| Formula | Symmetry | Theory | Direct absorption at 589 nm [per μm] | Efficiency of an ideal solar cell 0.5 μm thick by direct absorption [%] |
|---|---|---|---|---|
| In7GeIrO8 | F-43m, cubic | r2SCAN shifted to the HSE06 gap | 6.7 | 30.1 |
| Tl2BaO4 | Fd-3m, cubic | r2SCAN shifted to the HSE06 gap | 0.00 | 5.7 |
| ZnSi23 | Pm-3n | r2SCAN shifted to the HSE06 gap | 6.6 | 31.8 |
| spinel MgSc2Te4 | - | r2SCAN shifted to the HSE06 gap + SOC | 10 | 15.7 |
| RbKHgSe | F-43m, cubic | r2SCAN+rVV10 shifted to the HSE06 gap | 0.00 | 8.1 |
| rock-salt thallium bromide | Fm-3m, cubic | r2SCAN+rVV10 shifted to the HSE06 gap | 0.00 | 7.7 |
| Sr2TiVO6 | C2/m, monoclinic | r2SCAN+U shifted to the HSE06 gap | 0.81 | 13.4 |
| K2SeBr6 | Fm-3m | r2SCAN+rVV10 shifted to the HSE06 gap | 0.00 | 8.3 |
| Cs2LiTlBr6 | Fm-3m | r2SCAN+rVV10 shifted to the HSE06 gap | 3.9 | 18.4 |
| Cd3ZnS4 | P-43m, cubic | r2SCAN shifted to the HSE06 gap | 0.00 | 15.1 |
| Sr2VWO6 | Fm-3m | r2SCAN+U shifted to the HSE06 gap | 56 | 16.3 |
| Cs2PbMgI6 | Fm-3m | r2SCAN shifted to the HSE06 gap + SOC | 0.00 | 7.5 |
| Cs4SnGe3Br12 | Im-3m | r2SCAN+rVV10 shifted to the HSE06 gap | 15 | 24.1 |
| Ra2LaRuO6 | Fm-3m, cubic | r2SCAN shifted to the HSE06 gap | 0.00 | 5.7 |
| Pb2Ir2O7 | Fd-3m | r2SCAN shifted to the HSE06 gap | 68 | 12.5 |
| Co5RhS8 | F-43m, cubic | r2SCAN shifted to the HSE06 gap | 82 | 14.3 |
| Cd3BeTe4 | P-43m, cubic | r2SCAN+rVV10 shifted to the HSE06 gap | 0.54 | 19.4 |
| EuGeF6 | Fm-3m, cubic | r2SCAN shifted to the HSE06 gap | 0.00 | 12.7 |
| Cu6CrO8 | Pm-3, cubic | r2SCAN+U shifted to the HSE06 gap | 0.00 | 12.1 |
| Na8GeP4 | Fd-3m, cubic | r2SCAN shifted to the HSE06 gap | 5.7 | 28.7 |
| CuAlCr4Te8 | F-43m, cubic | r2SCAN+rVV10 shifted to the HSE06 gap | 35 | 18.8 |
| magnesium telluride | Fm-3m, cubic | r2SCAN+rVV10 shifted to the HSE06 gap | 0.00 | 0.9 |
| CaCu3Ga2Ru2O12 | Pn-3 | r2SCAN shifted to the HSE06 gap | 19 | 26.0 |
| ZrCrRuAl | F-43m, cubic | r2SCAN shifted to the HSE06 gap | 53 | 22.1 |